Computed values

When SnSb6Te10 [R-3m] is calculated with r2SCAN+rVV10, the per-atom electron population of the occupied Te(5s) states is 1.9, the occupied Te 5s band center relative to the valence band maximum is -11.46 eV, the per-atom electron population of the occupied Te(5p) states is 4.3 and the occupied Te 5p band center relative to the valence band maximum is -2.96 eV. When InZnBa [P-6m2] is calculated with r2SCAN, the per-atom electron population of the occupied In(5p) states is 3.2 and the E<sub>F</sub>-referenced center of mass of the occupied In 5p partial DOS is -1.45 eV. We ran r2SCAN on Hg9(AsO4)4 [R3c] and found that its per-atom electron population of the occupied Hg(5d) states is 9.9, its occupied Hg 5d band center relative to the valence band maximum is -5.27 eV, its per-atom electron population of the occupied As(4s) states is 0.5, its occupied As 4s band center relative to the valence band maximum is -8.59 eV, its per-atom electron population of the occupied As(4p) states is 1.2 and its occupied As 4p band center relative to the valence band maximum is -4.60 eV. When WAgCa<sub>2</sub>O<sub>6</sub> [P2<sub>1</sub>/c] is calculated with r2SCAN, the per-atom electron population of the occupied Ag(4d) states is 9.4, the occupied Ag 4d band center relative to the valence band maximum is -3.16 eV, the per-atom electron population of the occupied W(5d) states is 3.1, the occupied W 5d band center relative to the valence band maximum is -4.83 eV, the per-atom electron population of the occupied O(2p) states is 5.0 and the occupied O 2p band center relative to the valence band maximum is -2.86 eV. When Na<sub>2</sub>Se<sub>2</sub> [P6<sub>3</sub>/mmc] is calculated with r2SCAN+rVV10, the per-atom electron population of the occupied Se(4p) states is 4.8 and the occupied Se 4p band center relative to the valence band maximum is -2.27 eV. We ran r2SCAN on PrCr2Al20 [Fd-3m] and found that its per-atom electron population of the occupied Pr(5d) states is 2.8, its E<sub>F</sub>-referenced center of mass of the occupied Pr 5d partial DOS is -3.07 eV, its per-atom electron population of the occupied Cr(3d) states is 5.6, its E<sub>F</sub>-referenced center of mass of the occupied Cr 3d partial DOS is -2.26 eV, its per-atom electron population of the occupied Al(3p) states is 2.1 and its E<sub>F</sub>-referenced center of mass of the occupied Al 3p partial DOS is -4.36 eV. We ran r2SCAN on Nd<sub>4</sub>Ge<sub>3</sub>S<sub>12</sub> [R3c] and found that its per-atom electron population of the occupied Nd(5d) states is 1.7, its per-atom electron population of the occupied Ge(4s) states is 1.2, its occupied Ge 4s band center relative to the valence band maximum is -9.91 eV, its per-atom electron population of the occupied Ge(4p) states is 2.2, its per-atom electron population of the occupied S(3p) states is 4.6 and its occupied S 3p band center relative to the valence band maximum is -2.15 eV. We ran r2SCAN on Sn<sub>3</sub>Au<sub>8</sub>Ca<sub>3</sub> [C2/m] and found that its per-atom electron population of the occupied Au(5d) states is 9.7, its E<sub>F</sub>-referenced center of mass of the occupied Au 5d partial DOS is -4.73 eV, its per-atom electron population of the occupied Sn(5s) states is 1.6, its E<sub>F</sub>-referenced center of mass of the occupied Sn 5s partial DOS is -7.66 eV, its per-atom electron population of the occupied Sn(5p) states is 3.2 and its E<sub>F</sub>-referenced center of mass of the occupied Sn 5p partial DOS is -3.36 eV. When Fe<sub>2</sub>MgPbO<sub>6</sub> [R3] is calculated with r2SCAN+U, the per-atom electron population of the occupied Pb(6s) states is 0.9, the occupied Pb 6s band center relative to the valence band maximum is -7.22 eV, the per-atom electron population of the occupied Pb(6p) states is 0.9, the occupied Pb 6p band center relative to the valence band maximum is -3.76 eV, the per-atom electron population of the occupied Fe(3d) states is 5.6 and the occupied Fe 3d band center relative to the valence band maximum is -5.43 eV. We ran r2SCAN+rVV10 on NaCaBr3 [R-3] and found that its per-atom electron population of the occupied Br(4p) states is 5.7 and its occupied Br 4p band center relative to the valence band maximum is -0.99 eV. We ran r2SCAN on Ba3PtAu [C2/m] and found that its per-atom electron population of the occupied Ba(5p) states is 6.0, its E<sub>F</sub>-referenced center of mass of the occupied Ba 5p partial DOS is -14.28 eV, its per-atom electron population of the occupied Pt(5d) states is 9.5, its E<sub>F</sub>-referenced center of mass of the occupied Pt 5d partial DOS is -2.75 eV, its per-atom electron population of the occupied Au(5d) states is 9.8 and its E<sub>F</sub>-referenced center of mass of the occupied Au 5d partial DOS is -4.66 eV. We ran r2SCAN on Be<sub>8</sub>Rb<sub>6</sub>O<sub>11</sub> [P-1] and found that its per-atom electron population of the occupied Rb(4p) states is 5.9, its occupied Rb 4p band center relative to the valence band maximum is -9.89 eV, its per-atom electron population of the occupied O(2p) states is 5.1 and its occupied O 2p band center relative to the valence band maximum is -1.99 eV. We ran r2SCAN on GaZn<sub>2</sub>Ni [P6<sub>3</sub>/mmc] and found that its per-atom electron population of the occupied Ga(4p) states is 3.0 and its E<sub>F</sub>-referenced center of mass of the occupied Ga 4p partial DOS is -3.86 eV. When La2Ni4InSb3 [P-4m2] is calculated with r2SCAN, the per-atom electron population of the occupied In(5s) states is 1.2, the E<sub>F</sub>-referenced center of mass of the occupied In 5s partial DOS is -5.94 eV, the per-atom electron population of the occupied In(5p) states is 2.2, the per-atom electron population of the occupied Sb(5s) states is 1.5, the E<sub>F</sub>-referenced center of mass of the occupied Sb 5s partial DOS is -10.14 eV and the per-atom electron population of the occupied Sb(5p) states is 3.6. We ran r2SCAN+rVV10 on Tl<sub>2</sub>KBSe<sub>3</sub> [P2<sub>1</sub>/m] and found that its per-atom electron population of the occupied K(3p) states is 6.0, its occupied K 3p band center relative to the valence band maximum is -14.16 eV, its per-atom electron population of the occupied Tl(6s) states is 1.8, its occupied Tl 6s band center relative to the valence band maximum is -4.82 eV, its per-atom electron population of the occupied Tl(6p) states is 1.0 and its per-atom electron population of the occupied B(2p) states is 2.3. We ran r2SCAN on ZnNi<sub>3</sub> [C2/m] and found that its per-atom electron population of the occupied Ni(3d) states is 8.9, its E<sub>F</sub>-referenced center of mass of the occupied Ni 3d partial DOS is -2.00 eV, its per-atom electron population of the occupied Zn(3d) states is 10 and its E<sub>F</sub>-referenced center of mass of the occupied Zn 3d partial DOS is -7.51 eV.